Within AM05, the Ca_Mg defect in MgRhSb (F-43m, #216) (substitution level 1/8) is found to have a density of states within about 0.4 eV of the Fermi level of 0.606 states/eV per atom.
Within r²SCAN+D3(BJ), the Si_C defect (site 2 of 3) in Ti4VAl2C3 (R3m, #160) (substitution level 1/12) is found to have a density of states within about 0.4 eV of the Fermi level of 0.414 states/eV per atom.